optB88-vdW//rev-vdW-DF2 gives ζ-niobium(V) oxide (remark: not checked against measurements; has imaginary modes) a ΔH_f of -2.90 eV per atom. Experimentally, Nb2O5 (phase not stated) has a formation enthalpy of -1905 kJ/mol, or -2.821 eV/atom (298 K). PBE0-D3(BJ)//ωB97X-D3(BJ) gives the gas-phase dissociation SnF4(NHMe2) → SnF4 + HNMe2 (remark: not checked against measurements) a BDE at 0 K of 1.41 eV.